Computed values

Within r2SCAN meta-GGA, intermetallic Ag5Al4 [I4/mmm] is found to have an average volume per atom of 16.4 Å³/atom.

GaAl2N2As [P1] was studied in optB86b-vdW, where its density of electronic states g(E) within roughly 0.4 eV on either side of the Fermi level equals 0.064 states/eV per atom.

Within DFT (PBEsol), a neutral missing Ca atom in calcium metagermanate [R-3] (40-atom simulation cell) is found to have a total spin moment m_s of the cell of 2 μ_B and a maximum site-projected spin moment of 0.191 μ_B.

Within MACE-MPA-0 (machine-learned potential), neutral Ir on the Ti site (site 1 of 2) in intermetallic Ti5TaIr2 [P-4m2] (32-atom cell, chemical potentials of the pure elements) is found to have an E_form of -0.85 eV.

Within DFT (PBEsol), Pb substituting for Al (site 4 of 4) in Al2BP2As [P3m1] (1 in 16) is found to have an energy of substitution of 2.66 eV.

Within EAM (force field), ordered Zr0.5Ti0.5PtPd2 [P4/mmm] is found to have an average volume per atom of 16.4 Å³/atom.

Within DFT (PBEsol), a neutral missing O atom in a sheet of scandium oxybromide (24-atom simulation cell) is found to have a calculated widest DOS gap near the Fermi level E_F of 2.002 eV and a calculated electronic gap between occupied and empty levels of 1.112 eV.

A neutral F vacancy (site 2 of 3) in ZnInF5 [C2/c] (28-atom cell, from the pure elements) was studied in r2SCAN meta-GGA, where its E_form equals 5.36 eV.

LuAP perovskite was studied in r2SCAN meta-GGA, where its calculated band-gap energy equals 6.74 eV.

A substitutional Hf impurity at the Ti site (11-fold site) in Ti2As (titanium arsenide) [P31m] (1-in-18 replacement) was studied in r2SCAN meta-GGA, where its energy of substitution equals -0.03 eV.

The (101) surface of K2SCl4Br2 [I4/m] (5.7 Å film) was studied in HSEsol, where its CBM depth below vacuum equals 3.94 eV.

Within PET-MAD-S 1.6 (machine-learned potential), Hf4CN [I41md] is found to have a c11 of 357.4 GPa, a c12 of 87.03 GPa, a c13 of 95.88 GPa, a c33 of 355.8 GPa and a c44 of 141.5 GPa.

The (100) surface of ZrRhAg2 [I4/mmm] (7.6 Å film) was studied in SG4, where its specific surface energy equals 1.94 J/m^2.

Within HSE06 hybrid DFT, intermetallic Ti4Ru5Al [P4/mmm] is found to have a ΔH_f of -1.03 eV atom⁻¹.

intermetallic IrCoGa2 [P4/mmm] was studied in r2SCAN+rVV10, where its ΔH_f equals -0.34 eV atom⁻¹.

Within r2SCAN meta-GGA, neutral Mo on the Ni site in intermetallic MoNiAu2 [P4mm] (32-atom simulation cell) is found to have an average outward movement of the atoms coordinating the defect site of 0.029 angstrom and a largest displacement magnitude among host-lattice atoms of 0.095 angstrom.